Simulation summary

Crystal, Symmetry, Case, Theory, Electron effective mass m* from single-shot GW along the axis of smallest mass [m_e], Electron effective mass m* from one-shot GW along the axis of largest mass [m_e], Assured G0W0 electron DOS effective mass [m_e], Electron complexity factor (G0W0), Assured G₀W₀ conduction-band complexity factor
ZnGeO3, Pnma, "start: r²SCAN, carriers: electrons", G0W0 from r²SCAN, 0.25, 0.27, 0.26, 1, 1